Calculated properties

r2SCAN+rVV10 predicts that CdBe2Se3 [Cmc21, no. 36] has a decomposition energy ΔE_d (compound minus competing phases) of 19 meV/atom. DFT (r2SCAN) predicts that ZnMnCr4S8 [F-43m] has a decomposition energy ΔE_d (compound minus competing phases) of 1 meV/atom. r2SCAN+rVV10 predicts that AgCdInPo3 [Cm, no. 8] (remark: with spin-orbit coupling) has a decomposition energy ΔE_d (compound minus competing phases) of 62 meV/atom. r2SCAN+rVV10 predicts that ZnIn2SnO6 [R3, no. 146] has a decomposition energy ΔE_d (compound minus competing phases) of 34 meV/atom.